We ran r2SCAN+rVV10 on one adsorbed manganese atom at a step with a triangular microfacet (B type) on the (0001) surface of zinc (remark: the adatom is metastable, as it's lower once it enters or rearranges the surface) and found that its distance to the closest Zn atom at the foot of the step is 2.60 angstrom, its atoms-in-molecules (Bader) charge at the step foot is 0.54 e and its size of the Hirshfeld local spin moment at the step foot is 4.50 Bohr magnetons.